Calculated properties

crystal	case	method	remark	result
low-cristobalite SiO2(101) with 4.9 single silanol groups per square nanometre	reaction O-H* + SiMe3(OMe) + NH3 → O-SiMe3* + MeOH + NH3 (first ligand exchange), in-plane supercell area 1.63 nm²	r²SCAN+rVV10	the saddle covers only a later part of the step	difference in zero-point energy between the transition state and the adsorbed state -0.05 eV; ZPE(TS) − ZPE(separated reactants) 0.06 eV
Si0.5Ge0.5(100)-(2×1), with one F on each dimer atom	etch step (*Ge)2(*GeF)SiF + HF(g) → (*Ge)2SiF2 + *GeHF (HF breaking the Si-Ge dimer bond), four-coordinate silicon site, initial bond distances 1.59 Å to fluorine and 2.38, 2.39 and 2.46 Å to germanium, 1.22 nm² cell	r²SCAN+rVV10	one random arrangement of the alloy	ZPVE correction to the activation barrier from the adsorbed state -0.08 eV; ΔZPE of the transition state relative to the separated reactants 0.00 eV; ZPE correction to the adsorption energy before reaction 0.08 eV; zero-point correction to ΔE_r, infinitely separated reactants to product 0.03 eV
stepped Si(001)-(2×1) with rebonded SB steps, H-terminated except at the reaction site	reaction PH3(g) → PH2* + H* (dissociative adsorption) at two neighbouring rebonded atoms at a step's foot (bare Si and bare Si), in-plane supercell area 4.73 nm²	r²SCAN+rVV10	-	difference in zero-point energy between the transition state and the adsorbed state -0.07 eV; ZPE(TS) − ZPE(separated reactants) 0.01 eV; ZPE correction to the adsorption energy of the unreacted adsorbed state 0.08 eV; change in the product's energy relative to the separated reactants on including ZPE 0.06 eV
a-Si3N4 (NH2 areal density = 4.3 nm⁻², NH areal density = 4.3 nm⁻²)	etch step (*N)3SiF + HF(g) + H2O(g) → (*N)2SiF2 + *NH + H2O(g) (HF breaking the Si-N back bond, with H2O as the proton's relay), Si center, neighbors before reaction F (1.61 Å), N (1.74 Å), N (1.74 Å) and N (1.75 Å), scission of the 1.74 Å bond, 1.16 nm² cell	r²SCAN+rVV10	one patch of a glass that a learned potential made; one site of one small amorphous model; the surface is metastable, as it has a lower form	change in zero-point energy from the adsorbed reactant to the transition state -0.01 eV; ΔZPE (separated reactants → TS) 0.18 eV; ZPE correction to the coadsorption energy of both molecules before reaction 0.19 eV
W(110) with its terrace covered by 3.5 Cl per nm²	etch step *WOCl + *Cl → WOCl2(g) (the W is an adatom, and takes Cl from the terrace), 1.13 nm² slab cell	r²SCAN+rVV10	-	ΔZPE‡ -0.02 eV
clean 2×1-reconstructed Si(001) surface with one As impurity just beneath the reaction site	reaction GeH4(g) → GeH3* + H* (dissociative adsorption) at the two atoms of one dimer (bare Si and bare Si), in-plane supercell area 2.36 nm²	r²SCAN+rVV10	-	difference in zero-point energy between the transition state and the adsorbed state -0.03 eV; ZPE(TS) − ZPE(separated reactants) 0.00 eV; ZPE correction to the adsorption energy of the unreacted adsorbed state 0.03 eV; change in the product's energy relative to the separated reactants on including ZPE 0.06 eV
Mo(110) with its terrace covered by 3.6 Cl per nm²	etch step *MoOCl2 + *Cl → MoOCl3(g) (the Mo is an adatom, and takes Cl from the terrace), 1.12 nm² slab cell	r²SCAN+rVV10	the saddle may be that of another motion	ΔZPE‡ 0.00 eV
F-covered amorphous HfO2 (6.7 F atoms/nm²)	ligand transfer F* + Hhfac → hfac* + HF, which hands hfac to a top Hf atom (originally bonded to 5 F and 1 O), 1.19 nm² slab cell	r²SCAN+rVV10	one patch of a glass that a learned potential made; the surface is metastable, as it has a lower form	ZPVE correction to the activation barrier from the adsorbed state -0.05 eV; ΔZPE of the transition state relative to the separated reactants -0.05 eV; ZPE correction to the adsorption energy before reaction 0.01 eV; zero-point energy correction to the reaction energy, from separated reactants to separated products -0.10 eV
hydrogen-passivated Ge(100)-2×1 surface with one hydrogen atom on each dimer atom	etch step (*Ge)2(*GeH)GeH + NH3(g) → (*Ge)2GeH(NH2) + *GeH2 (NH3 breaking the Ge-Ge dimer bond), A_cell = 1.28 nm²	r²SCAN+rVV10	-	change in zero-point energy from the adsorbed reactant to the transition state 0.03 eV; ΔZPE (separated reactants → TS) 0.07 eV; zero-point energy correction to the adsorption energy prior to reaction 0.04 eV; zero-point term in the energy of reaction, referenced to the separated reactants -0.05 eV
clean (110) surface of NiAl	etch step CH3F(g) → CH3 (on 1 Al and 2 Ni) + F (on 1 Al) (CH3F breaking its C-F bond), 0.92 nm² slab cell	r²SCAN+rVV10	-	ZPVE correction to the activation barrier from the adsorbed state -0.12 eV; ΔZPE of the transition state relative to the separated reactants -0.08 eV; ZPE correction to the adsorption energy before reaction 0.04 eV; zero-point correction to ΔE_r, infinitely separated reactants to product -0.06 eV
clean Si(001)-2×1, with its top layer of Sb	reaction Si (adatom) + Sb (top layer) → Si (top layer) + Sb (adatom) (an adatom's exchange into the top layer), 2.36 nm² cell	r²SCAN+rVV10	-	zero-point energy difference between transition state and initial state -0.01 eV; change in zero-point energy on reaction 0.02 eV
RuAl(110) with 1.0 Cl per nm² on its terrace	etch step *AlCl2 + *Cl → AlCl3(g) (the Al is an adatom, and takes Cl from the terrace), 1.00 nm² slab cell	r²SCAN+rVV10	r2SCAN+rVV10's magnetism here may be an artefact	ΔZPE‡ -0.01 eV; ΔZPE for the step to the separated products -0.02 eV
hydroxylated anatase-phase TiO2 (001), terminal OH site density 4.7 per nm²	reaction O-Ti(OiPr)3* + O3 → O-Ti(OiPr)2(OCMe2-OOOH)* (oxidant's insertion; following O-H* + Ti(OiPr)4 → O-Ti(OiPr)3* + iPrOH; the grafted Ti is bonded to one O and one OH of the surface), in-plane supercell area 1.28 nm²	r²SCAN+rVV10	-	difference in zero-point energy between the transition state and the adsorbed state -0.13 eV; ZPE(TS) − ZPE(separated reactants) -0.09 eV; ZPE correction to the adsorption energy of the unreacted adsorbed state 0.05 eV; change in the product's energy relative to the separated reactants on including ZPE 0.12 eV
bare Ir(111) surface	reaction MoO2Cl2 → MoOCl2* + O* (dissociative adsorption), in-plane supercell area 1.02 nm²	r²SCAN+rVV10	-	difference in zero-point energy between the transition state and the adsorbed state -0.01 eV; ZPE(TS) − ZPE(separated reactants) -0.02 eV; ZPE correction to the adsorption energy of the unreacted adsorbed state 0.00 eV; change in the product's energy relative to the separated reactants on including ZPE 0.00 eV
hydroxylated monoclinic ZrO2(-111), with 4.5 bridging OH per nm²	reaction O-H* + O-Zr(C5H5)(NMe2)2* → (O)2Zr(C5H5)(NMe2)* + HNMe2 (later ligand exchange; following O-H* + ZrCp(NMe2)3 → O-Zr(C5H5)(NMe2)2* + HNMe2; the grafted Zr is bonded to two O of the surface), 1.33 nm² cell	r²SCAN+rVV10	-	zero-point energy difference between transition state and initial state -0.12 eV
GaN(0001) with 75% of the surface Ga atoms terminated by OH and 25% by H2O	etch step *Ga + *OH + HF(g) → *Ga-F + H2O(g) (HF turning OH into H2O), 1.05 nm² slab cell	r²SCAN+rVV10	the polar slab has an unscreened field; the saddle covers only a later part of the step; the surface is metastable, as it has a lower form	vibrational zero-point correction to ΔE‡, relative to the first structure on the path 0.01 eV; ΔZPE of the transition state relative to the separated reactants 0.13 eV
Pt(111) with 8.4 F per nm² on its terrace	etch step *PtF5 + *F → PtF6(g) (the Pt is an adatom, and takes F from the terrace), 1.07 nm² cell	r²SCAN+rVV10	its electronic state is in doubt	vibrational zero-point correction to ΔE‡, relative to the first structure on the path 0.00 eV
hydroxylated rutile SnO2(110) with 4.7 on-top OH and 4.7 bridging OH per square nanometre	reaction O-H* + GaEt3 → O-GaEt2* + C2H6 (first ligand exchange), in-plane supercell area 1.29 nm²	r²SCAN+rVV10	other bonds change too; sensitive to the slab's thickness	difference in zero-point energy between the transition state and the adsorbed state -0.11 eV; ZPE(TS) − ZPE(separated reactants) -0.10 eV; zero-point energy correction to the reaction energy from the separated reactants to the separated products 0.04 eV
otherwise clean Si(001)-2×1 with one Sn atom in the nearest top site of the same kind that isn't bonded to the site	reaction H* + H* → H2(g) (recombinative desorption) at the two atoms of one dimer (Si-H and Si-H), in-plane supercell area 2.36 nm²	r²SCAN+rVV10	-	zero-point energy difference between transition state and initial state -0.10 eV; zero-point vibrational contribution to the energy of reaction to the separated products -0.16 eV
4H-SiC(0001) slab with one OH adsorbed on each top-layer Si atom	etch step (*C)3Si(OH) + HF(g) → (*C)3SiF + H2O(g) (HF replacing OH), A_cell = 0.98 nm²	r²SCAN+rVV10	on the hexagonally stacked one of this polytype's two terraces	change in zero-point energy from the adsorbed reactant to the transition state -0.01 eV; ΔZPE (separated reactants → TS) 0.08 eV; zero-point energy correction to the adsorption energy prior to reaction 0.09 eV; zero-point energy correction to the reaction energy from separated reactants to separated products 0.00 eV
Ti(0001) with its terrace covered by 7.6 F per nm²	etch step *TiF + *F → TiF2(g) (the Ti is an adatom, and takes F from the terrace), 1.19 nm² slab cell	r²SCAN+rVV10	r2SCAN+rVV10's magnetism here may be an artefact; the initial surface has a lower form	ΔZPE‡ -0.03 eV
Re(0001) with its terrace covered by 1.0 F per nm²	etch step *ReF5 + *F → ReF6(g) (the Re is an adatom, and takes F from the terrace), 1.05 nm² slab cell	r²SCAN+rVV10	-	ΔZPE‡ 0.01 eV
bare Ru(0001) surface	reaction Me* → CH2* + H* (ligand's decomposition on a metal; following CH4 → Me* + H), in-plane supercell area 1.01 nm²	r²SCAN+rVV10	-	zero-point energy difference between transition state and initial state -0.13 eV; change in zero-point energy on reaction -0.14 eV